Simulation summary

crystal  symmetry  system  method  remark  result
Zr3Cu4Si2  P-62m  in the unit cell of Zr3Cu4Ge2  GGA-PBEsol  -  density of states within about 0.2 eV of the Fermi level 0.389 states/eV per atom
PtPdIn  C2/m  -  MACE-MPA-0 (machine-learned potential)  -  shear modulus (Hill average) 40.31 GPa; Young's modulus (Hill average) 110.3 GPa; Poisson's ratio (Hill average) 0.369; longitudinal speed of sound in a polycrystal 3.782 km/s; transverse speed of sound in a polycrystal 1.725 km/s; elastic Debye temperature 225.1 K
Au3Pd2In  P-6m2  in the unit cell of Au3Ag2In  HSE06  -  density of states within about 0.2 eV of the Fermi level 0.281 states/eV per atom
CaGa2Al2  P4/nmm  -  r²SCAN  -  lattice constant a 4.309 Å; lattice constant c 10.80 Å; density 3.866 g/cm³; mean distance to the nearest neighbour 2.690 Å
Ca3N2  C2/m  -  r²SCAN  -  lowest optical phonon at the zone centre (negative if imaginary) 80.76 cm⁻¹
CuInSnTe3Se  P1  -  r²SCAN+SOC  doubtful: it includes the strain energy of another functional's geometry  formation energy -0.33 eV/atom
Al6NP5  P3m1  -  PET-MAD-S 1.6 (machine-learned potential)  -  lowest optical phonon at the zone centre (negative if imaginary) 69.42 cm⁻¹
MgP2O6  P-31m  -  HSE06  -  calculated smallest direct gap 8.608 eV
Ga5N2As3  R3m  -  MACE-MPA-0 (machine-learned potential)  -  volume 18.6 Å³/atom
Cu3Au-type Mn3Pt  -  -  PBEsol+DMFT  -  largest lasting moment of a d shell in the paramagnet 3.771 μB; largest instantaneous moment of a d shell 3.888 μB
MgZrRuCu  P4mm  -  GGA-PBEsol  -  resistivity times mean free path, ρλ (along c) 10.21 10⁻¹⁶ Ω m²; Poisson's ratio (Hill average) 0.314; longitudinal speed of sound in a polycrystal 4.974 km/s; transverse speed of sound in a polycrystal 2.590 km/s; elastic Debye temperature 341.0 K
HfSeH2  R3m  -0.75% biaxial strain parallel to (0001)  vdW-DF3-opt1  without LO-TO splitting  highest zone-center phonon frequency 1448 cm-1